## SrPtAs (P63/mmc), wavelength: 633, thickness: 10
GGA-PBEsol results
plasma energy (minimum over polarisation directions): 1.62 eV
energy width ΔE of the transparent range above the lowest plasmon resonance: 0.00 eV
R(633 nm): 61 %
plasmonic figure of merit −ε′/ε″ at 633 nm: 0.89
CIE L*: 75
CIELAB a*: 9

## PdNiSr4 (No. 26), wavelength: 633, thickness: 10
GGA-PBEsol results
plasma energy (minimum over polarisation directions): 1.77 eV
second-highest principal plasma energy divided by the highest: 0.89
R(633 nm): 58 %
plasmonic figure of merit −ε′/ε″ at 633 nm: 0.57
CIE L*: 78
CIELAB a*: 1

## RhYbH3 (No. 221), wavelength: 633, thickness: 10
r²SCAN results
plasma energy (minimum over polarisation directions): 4.23 eV
second-highest principal plasma energy divided by the highest: 1
energy width ΔE of the transparent range above the lowest plasmon resonance: 0.00 eV
R(633 nm): 81 %
plasmonic figure of merit −ε′/ε″ at 633 nm: 3.02
CIE L*: 81

## IrI2F2 (No. 65)
r²SCAN results
plasma energy (minimum over polarisation directions): 1.82 eV
α_sol (flat surface): 63 %
plasmonic figure of merit −ε′/ε″ at 633 nm: 0.00
R(633 nm): 31 %
reflectivity difference ΔR between polarisations at λ = 633 nm: 17 points

## Au3PtCs4 (No. 12), wavelength: 1064, thickness: 10
GGA-PBEsol results
plasma energy (minimum over polarisation directions): 1.42 eV
R(1064 nm): 40 %
plasmonic figure of merit −ε′/ε″ at 1064 nm: 1.01
CIE L*: 60
CIELAB a*: 5
colour coordinate b*: 2

## Li2CuSi (F-43m), wavelength: 532, thickness: 10
GGA-PBEsol results
plasma energy (minimum over polarisation directions): 7.01 eV
second-highest principal plasma energy divided by the highest: 1
energy width ΔE of the transparent range above the lowest plasmon resonance: 0.52 eV
R(532 nm): 6 %
plasmonic figure of merit −ε′/ε″ at 532 nm: 0.00
CIE L*: 71

## B2 TlCa, wavelength: 633, thickness: 10
r²SCAN+rVV10 results
plasma energy (minimum over polarisation directions): 6.73 eV
R(633 nm): 79 %
plasmonic figure of merit −ε′/ε″ at 633 nm: 1.92
CIE L*: 85
CIELAB a*: 4
colour coordinate b*: 19

## AgSb5Te4 (No. 166)
r²SCAN+rVV10 results
plasma energy (minimum over polarisation directions): 4.33 eV
avg. imaginary dielectric constant from band-to-band transitions (800–2500 nm): 89.9

## Bi2AcLiTe (No. 129), wavelength: 633, thickness: 10
r²SCAN results
plasma energy (minimum over polarisation directions): 1.46 eV
R(633 nm): 54 %
plasmonic figure of merit −ε′/ε″ at 633 nm: 0.32
CIE L*: 78
CIELAB a*: -7
colour coordinate b*: 22

## SnPd3Mg3Sb2 (No. 119)
r²SCAN results
plasma energy (minimum over polarisation directions): 5.24 eV
α_sol (flat surface): 31 %
plasmonic figure of merit −ε′/ε″ at 633 nm: 2.69
R(633 nm): 78 %
luminous transmittance in daylight (10 nm film): 79 %
reflectivity difference ΔR between polarisations at λ = 633 nm: 4 points

## klockmannite CuSe (P63/mmc)
r²SCAN+rVV10 results
plasma energy (minimum over polarisation directions): 1.50 eV
α_sol (flat surface): 59 %
plasmonic figure of merit −ε′/ε″ at 633 nm: 0.00
R(633 nm): 27 %

## Th3C2As (No. 164), wavelength: 633, thickness: 10
GGA-PBEsol results
plasma energy (minimum over polarisation directions): 1.58 eV
second-highest principal plasma energy divided by the highest: 1
R(633 nm): 41 %
plasmonic figure of merit −ε′/ε″ at 633 nm: 0.00
CIE L*: 69
CIELAB a*: 0.00

## Nb2Ti2BaO6 (No. 123)
r²SCAN+rVV10 results
plasma energy (minimum over polarisation directions): 0.89 eV
α_sol (flat surface): 59 %
plasmonic figure of merit −ε′/ε″ at 633 nm: 0.00
R(633 nm): 40 %
luminous transmittance in daylight (10 nm film): 37 %

## Ni2SiP (No. 31), wavelength: 633, thickness: 10
GGA-PBEsol results
plasma energy (minimum over polarisation directions): 4.23 eV
second-highest principal plasma energy divided by the highest: 0.94
R(633 nm): 49 %
plasmonic figure of merit −ε′/ε″ at 633 nm: 0.00
CIE L*: 75
CIELAB a*: -2

## In11Ta4F24 (P-1), wavelength: 633, thickness: 10
r²SCAN+rVV10 results
plasma energy (minimum over polarisation directions): 0.00 eV
second-highest principal plasma energy divided by the highest: 0.63
energy width ΔE of the transparent range above the lowest plasmon resonance: 0.16 eV
R(633 nm): 51 %
plasmonic figure of merit −ε′/ε″ at 633 nm: 0.09
CIE L*: 78

## Zr3CTe (No. 63), wavelength: 633, thickness: 10
GGA-PBEsol results
plasma energy (minimum over polarisation directions): 2.09 eV
R(633 nm): 54 %
plasmonic figure of merit −ε′/ε″ at 633 nm: 0.09
CIE L*: 75
CIELAB a*: 3
colour coordinate b*: 7

## Sc4Se5 (No. 87)
r²SCAN results
plasma energy (minimum over polarisation directions): 3.18 eV
α_sol (flat surface): 64 %
luminous transmittance in daylight (200 nm film): 9 %

## Pb3MgLi2 (No. 123)
r²SCAN results
plasma energy (minimum over polarisation directions): 8.78 eV
α_sol (flat surface): 10 %
plasmonic figure of merit −ε′/ε″ at 633 nm: 7.62
R(633 nm): 95 %
luminous transmittance in daylight (10 nm film): 46 %
reflectivity difference ΔR between polarisations at λ = 633 nm: 1 points

## HfTa15O35 (P1), wavelength: 633, thickness: 10
r²SCAN results
plasma energy (minimum over polarisation directions): 0.02 eV
second-highest principal plasma energy divided by the highest: 1
energy width ΔE of the transparent range above the lowest plasmon resonance: 2.21 eV
R(633 nm): 38 %
plasmonic figure of merit −ε′/ε″ at 633 nm: 0.00
CIE L*: 48

## Li2SbBr4 (No. 139)
r²SCAN+rVV10 results
plasma energy (minimum over polarisation directions): 0.16 eV
α_sol (flat surface): 42 %
plasmonic figure of merit −ε′/ε″ at 633 nm: 2.24
R(633 nm): 66 %

## CsRh2Ge2 (I4/mmm), wavelength: 633, thickness: 10
r²SCAN+rVV10 results
plasma energy (minimum over polarisation directions): 2.11 eV
R(633 nm): 39 %
plasmonic figure of merit −ε′/ε″ at 633 nm: 0.00
CIE L*: 71
CIELAB a*: -3
colour coordinate b*: -1

## Y2PdCd (Fm-3m), wavelength: 633, thickness: 10
GGA-PBEsol results
plasma energy (minimum over polarisation directions): 4.45 eV
second-highest principal plasma energy divided by the highest: 1
R(633 nm): 49 %
plasmonic figure of merit −ε′/ε″ at 633 nm: 0.39
CIE L*: 68
CIELAB a*: 8

## GaCu2Ba (No. 166)
r²SCAN results
plasma energy (minimum over polarisation directions): 2.27 eV
α_sol (flat surface): 40 %
plasmonic figure of merit −ε′/ε″ at 555 nm: 0.88
R(555 nm): 61 %
luminous transmittance in daylight (10 nm film): 45 %
reflectivity difference ΔR between polarisations at λ = 555 nm: 27 points

## NaLiAu (Pnma), wavelength: 633, thickness: 10
GGA-PBE results
plasma energy (minimum over polarisation directions): 3.56 eV
energy width ΔE of the transparent range above the lowest plasmon resonance: 0.00 eV
R(633 nm): 77 %
plasmonic figure of merit −ε′/ε″ at 633 nm: 1.96
CIE L*: 88
CIELAB a*: -11

## Ga4Au5Sb3 (No. 166), wavelength: 633, thickness: 10
GGA-PBEsol results
plasma energy (minimum over polarisation directions): 4.59 eV
second-highest principal plasma energy divided by the highest: 1
R(633 nm): 79 %
plasmonic figure of merit −ε′/ε″ at 633 nm: 1.22
CIE L*: 91
CIELAB a*: 0.00

## CuMgGe (No. 129)
r²SCAN results
plasma energy (minimum over polarisation directions): 4.82 eV
α_sol (flat surface): 40 %
plasmonic figure of merit −ε′/ε″ at 250 nm: 0.80
R(250 nm): 59 %
luminous transmittance in daylight (10 nm film): 55 %
reflectivity difference ΔR between polarisations at λ = 250 nm: 4 points

## Bi2Mg2Rb (No. 139)
r²SCAN+rVV10 results
plasma energy (minimum over polarisation directions): 2.07 eV
α_sol (flat surface): 67 %
plasmonic figure of merit −ε′/ε″ at 1550 nm: 0.00
R(1550 nm): 23 %
reflectivity difference ΔR between polarisations at λ = 1550 nm: 34 points

## TaO2 (No. 141)
r²SCAN+rVV10 results
plasma energy (minimum over polarisation directions): 2.29 eV
α_sol (flat surface): 35 %
plasmonic figure of merit −ε′/ε″ at 633 nm: 0.00
R(633 nm): 69 %
luminous transmittance in daylight (10 nm film): 73 %
reflectivity difference ΔR between polarisations at λ = 633 nm: 55 points

## NiLiGe2 (No. 55), wavelength: 800, thickness: 10
r²SCAN results
plasma energy (minimum over polarisation directions): 2.66 eV
second-highest principal plasma energy divided by the highest: 0.98
R(800 nm): 66 %
plasmonic figure of merit −ε′/ε″ at 800 nm: 0.21
CIE L*: 81
CIELAB a*: 2

## Pd6Y2B (No. 225), wavelength: 633, thickness: 10
GGA-PBEsol results
plasma energy (minimum over polarisation directions): 1.97 eV
R(633 nm): 52 %
plasmonic figure of merit −ε′/ε″ at 633 nm: 0.00
CIE L*: 76
CIELAB a*: 4
colour coordinate b*: -6

## AgCaLi (No. 62)
r²SCAN results
plasma energy (minimum over polarisation directions): 4.03 eV
α_sol (flat surface): 22 %
plasmonic figure of merit −ε′/ε″ at 350 nm: 1.33
R(350 nm): 57 %
luminous transmittance in daylight (10 nm film): 52 %
reflectivity difference ΔR between polarisations at λ = 350 nm: 4 points

## Cu4Na3S4 (No. 12)
r²SCAN+rVV10 results
plasma energy (minimum over polarisation directions): 0.26 eV
α_sol (flat surface): 73 %
plasmonic figure of merit −ε′/ε″ at 633 nm: 0.00
R(633 nm): 16 %